amorphous SiO2 with 4.1 OH per nm², reaction O-H* + SiH4 → O-SiH3* + H2 (first ligand exchange), 1.45 nm² cell by rev-vdW-DF2//r²SCAN+rVV10 (remark: not checked against measurements; one patch of a glass that a learned potential made) => ΔE_ads before reaction (negative if bound) -0.31 eV, reaction energy after desorption of the gaseous product, relative to the separated reactants -0.82 eV, E(separated products, best site found) − E(separated reactants) -0.96 eV, energy of reaction from isolated reactants to adsorbed products, before any product desorbs -0.86 eV, desorption energy of the gaseous product 0.04 eV
Si(100)-(2×1) with mixed OH/H termination, one OH and one H on every dimer, all OH on a common side of the row, etch step (*Si)2(*SiH)Si(OH) + HF(g) → (*Si)(*SiH)SiF(OH) + *SiH (HF breaking the Si-Si back bond), surface unit cell of 1.18 nm² by rev-vdW-DF2//r²SCAN+rVV10 (remark: not checked against measurements) => adsorption energy of the reactant in the initial state, negative when bound -0.69 eV, reaction energy ΔEr from the isolated reactants to the product -0.77 eV, product energy relative to the isolated reactants, at the most favourable site found -0.86 eV